Computed values

transition-state theory on rev-vdW-DF2//r²SCAN+rVV10 predicts that the reaction Ga-O-H* + Zr(NMe2)4 → Ga-O-Zr(NMe2)3* + HNMe2 (next cycle's ligand exchange; following O-H* + GaMe3 → O-GaMe2* + CH4 and then O-GaMe2* + H2O → O-GaMe(OH)* + CH4 and then O-GaMe(OH)* + H2O → O-Ga(OH)2* + CH4; the grafted Ga is bonded to one O and one OH of the surface) on low-cristobalite SiO2(101) carrying 4.9 single (Q³) SiOH groups per 100 Å² (1.63 nm² cell) (remark: r2SCAN+rVV10 missed its lab check on barriers; a lower path may exist; other bonds change too; the products lie above the transition state; the starting surface has a lower form) has a base-10 logarithm of the forward reaction rate constant (s⁻¹) from the adsorbed complex at 100 °C of 6.6, a base-10 logarithm of the forward reaction rate constant (s⁻¹) from the adsorbed complex at 200 °C of 8.0, a base-10 logarithm of the forward reaction rate constant (s⁻¹) from the adsorbed complex at 300 °C of 8.9 and a base-10 logarithm of the forward reaction rate constant (s⁻¹) from the adsorbed complex at 400 °C of 9.6.